Calculated properties

Task: estimate the PET-OMAD-S (machine-learned potential) result for orthorhombic Ir-Pd compound IrPd [Pmmm] (periodic 3/3 multilayer).
Answer: volume per atom 14.2 Å³ per atom

Task: estimate the MACE-MPA-0 (machine-learned potential) result for monoclinic PdNiSiGe [P2₁] (periodic 2/2 multilayer).
Answer: polycrystalline shear modulus in the Voigt-Reuss-Hill approximation 53.35 GPa and E_VRH 141.5 GPa

Q: What does MACE-MPA-0+D3(BJ) (machine-learned potential) give for orthorhombic ordered Cs₀.₅Rb₀.₅O [Pmmm] (periodic 2/2 multilayer)?
A: The E_f is -1.23 eV atom⁻¹.

Task: estimate the PBE result for orthorhombic RbLaHfZrO₆ [Amm2] (periodic 2/2 multilayer).
Answer: directionally averaged hole effective mass (harmonic mean) 1.473 m_0

Task: estimate the PBEsol result for trigonal AlBN₂ [P3m1].
Answer: electron band mass 0.49 m_0

Q: What does PBEsol give for hexagonal Ta₄Nb₂C₃N₃ [P-62m] (periodic 2/2 multilayer)?
A: The computed band gap is 0.00 eV.

Task: estimate the r2SCAN result for tetragonal CoNiSi₂Ge₂ [P4/mmm] (periodic 2/2 multilayer).
Answer: electronic DOS in a window of about ±0.4 eV centered on the Fermi energy 0.262 states/eV per atom

Task: estimate the PBEsol result for hexagonal cesium magnesium cadmium bromide Cs₂MgCdBr₆ [P-6m2] (periodic 2/2 multilayer) (remark: doubtful).
Answer: directionally averaged hole effective mass (harmonic mean) 1.187 m_0